DFT results

amorphous InGaZnO4 of low density (4.75 g/cm³), O atom (bonded to 1 In and 2 Ga; 3.40 Å from the defect) at interstitial H (charge +1; as a hydroxyl; nearest metals Ga at 2.3 Å, Ga at 2.6 Å, In at 2.7 Å, Ga at 2.9 Å and Ga at 3.1 Å)
functional: HSE06 on r²SCAN geometries
remark: such values missed their lab check; a learned potential made the glass; includes a lasting rearrangement of the glass
¹⁷O NMR quadrupolar coupling parameter C_Q: 6.36 MHz